DFT results

crystal; space group; theory; remark; result
SnSiCo6Ge4; P6/mmm; r²SCAN; -; "density 7.965 g/cm³; mean distance to the nearest neighbour 2.408 Å; lattice constant a 4.998 Å; lattice constant c 7.621 Å; mean distance from Sn to its 6 nearest neighbours 2.499 Å; mean distance from Si to its 6 nearest neighbours 2.499 Å"
LiCu₂TaSe₂S₂; P2; PBEsol; -; "density 4.812 g/cm³; mean distance to the nearest neighbour 2.355 Å; lattice constant a 5.518 Å; lattice constant b 5.519 Å; lattice constant c 6.090 Å; β of the conventional cell 92.59 °"
Cu₂ZnPbS₄; Pmn2₁; r²SCAN; -; "density 5.307 g/cm³; mean distance to the nearest neighbour 2.335 Å; lattice constant a 7.740 Å; lattice constant b 6.691 Å; lattice constant c 6.380 Å; mean distance from Pb to its 4 nearest neighbours 2.601 Å"
TlIn7Te4; Cm; PBEsol; -; "density 6.827 g/cm³; mean distance to the nearest neighbour 3.094 Å; lattice constant a 23.80 Å; lattice constant b 4.336 Å; lattice constant c 7.549 Å; β of the conventional cell 108.5 °"
Nb₄Ga₂BC; P3̄1m; r²SCAN; -; "density 7.509 g/cm³; mean distance to the nearest neighbour 2.351 Å; lattice constant a 5.480 Å; lattice constant c 13.62 Å; mean distance from C to its 6 nearest neighbours 2.190 Å; mean distance from B to its 6 nearest neighbours 2.227 Å"
CsRb₃Na₂As₂; P3m1; HSE06; -; "density 3.215 g/cm³; mean distance to the nearest neighbour 3.391 Å; lattice constant a 5.428 Å; lattice constant c 11.84 Å; mean distance from Rb to its 11 nearest neighbours 3.717 Å; mean distance from Cs to its 11 nearest neighbours 3.815 Å"
Co₇Cu₂Ag; Amm2; r²SCAN; -; "density 9.237 g/cm³; mean distance to the nearest neighbour 2.454 Å; lattice constant a 4.083 Å; lattice constant b 2.556 Å; lattice constant c 22.31 Å; mean distance from Ag to its 10 nearest neighbours 2.620 Å"
La3Y5O12; Pm; HSE06; -; "density 6.313 g/cm³; mean distance to the nearest neighbour 2.300 Å; lattice constant a 6.102 Å; lattice constant b 3.396 Å; lattice constant c 13.37 Å; β of the conventional cell 90.57 °"
AlGa4NP4; Cm; r²SCAN; -; "density 4.056 g/cm³; mean distance to the nearest neighbour 2.190 Å; lattice constant a 19.39 Å; lattice constant b 3.729 Å; lattice constant c 5.213 Å; β of the conventional cell 105.4 °"
Fe₃CoB₂; Fmm2; r²SCAN; -; "density 7.630 g/cm³; mean distance to the nearest neighbour 2.140 Å; lattice constant a 4.192 Å; lattice constant b 7.175 Å; lattice constant c 7.181 Å; mean distance from Fe to its 15 nearest neighbours 2.490 Å"
Cr2Co3Ni3; Fmmm; PBEsol; doubtful; "density 9.043 g/cm³; mean distance to the nearest neighbour 2.445 Å; lattice constant a 6.880 Å; lattice constant b 6.950 Å; lattice constant c 7.018 Å; mean distance from Ni to its 12 nearest neighbours 2.457 Å"
Li3PSO3; Cm; PBEsol; -; "density 2.324 g/cm³; mean distance to the nearest neighbour 1.772 Å; lattice constant a 6.699 Å; lattice constant b 6.790 Å; lattice constant c 5.165 Å; β of the conventional cell 126.7 °"
Hf₄Zr₄CN; C2/m; PBEsol; -; "density 10.04 g/cm³; mean distance to the nearest neighbour 2.604 Å; lattice constant a 21.44 Å; lattice constant b 3.194 Å; lattice constant c 5.522 Å; β of the conventional cell 104.9 °"
TaTiCu₃Ga; Amm2; r²SCAN; -; "density 9.600 g/cm³; mean distance to the nearest neighbour 2.671 Å; mean distance from Ti to its 12 nearest neighbours 2.705 Å; mean distance from Ta to its 12 nearest neighbours 2.716 Å"
Al₃GaAs₃Sb; Cm; HSE06; -; "density 4.237 g/cm³; mean distance to the nearest neighbour 2.480 Å; lattice constant a 13.46 Å; lattice constant b 8.175 Å; lattice constant c 9.767 Å; β of the conventional cell 133.5 °"
Nb4Ru8Li3In; Pm-3m; r²SCAN; -; "density 9.350 g/cm³; mean distance to the nearest neighbour 2.640 Å; lattice constant a 6.159 Å; mean distance from Li to its 8 nearest neighbours 2.650 Å; mean distance from In to its 8 nearest neighbours 2.721 Å"